Computed values

Formula; Symmetry; Functional; Elastic shear modulus [GPa]; E [GPa]
Cs4Mn3Cl10; I4/mmm; r2SCAN+U+rVV10; 12; 31